R-3 MgPdF6(01-12) on 4H SiC(11-20) was studied in r2SCAN+rVV10 with HSE06 band edges, where its valence offset (film less substrate) equals -2.47 eV and its conduction offset (film less substrate) equals -1.38 eV. Within r2SCAN+rVV10 with HSE06 band edges, a cubic NaF(100)/tetragonal SrHCl(001) heterostructure is found to have a valence offset (film less substrate) of -2.32 eV and a conduction offset (film less substrate) of 1.48 eV. Within r2SCAN+rVV10, the L12 NbRh3(110)/cubic PbTe(110) interface (remark: this method failed a lab check: work of separation) is found to have a work of separation of 2.32 J/m². Within r2SCAN+rVV10 with HSE06 band edges, an orthorhombic La2TiO5(001)/orthorhombic MoO3(100) heterostructure is found to have a valence offset (film less substrate) of 2.00 eV and a conduction offset (film less substrate) of 3.89 eV.